Computed values

| Crystal | Space group | Functional | Bulk modulus B [GPa] |
|---|---|---|---|
| Y4AsPSe2 | P2/m, No. 10 | DFT-r2SCAN | 83 |
| Sr2NiPdAl4 | Amm2, No. 38 | DFT-r2SCAN | 58 |
| Nb4Ge2CN | P-3m1, No. 164 | DFT-r2SCAN | 207 |
| ScMg2Al | Pmmm, No. 47 | DFT-r2SCAN | 59 |